Calculated properties

rev-vdW-DF2 gives Ta(NH3)Cp(CO)3 adsorbed on N-terminated ε-TaN(10-11) (remark: some starts fell apart, so it may be short-lived) a longest intra-adsorbate Ta-C bond length of 2.59 Å, a longest intra-adsorbate C-O bond length of 1.40 Å and a Ta-N bond length of the adsorbed species of 2.31 Å.